[PBEsol] 3C-metallic silver, (001) surface plane, 8.2 Å film: nearest-neighbor distance averaged over all atoms = 2.843 angstrom, film thickness measured between the outermost atomic centers = 6.025 angstrom, closest atom–atom distance = 2.843 angstrom
[PBEsol] tungsten diphosphide (WP₂) in No. 36, (010) surface plane, 22.3 Å film: nearest-neighbor distance averaged over all atoms = 2.270 angstrom, film thickness measured between the outermost atomic centers = 21.30 angstrom, closest atom–atom distance = 2.146 angstrom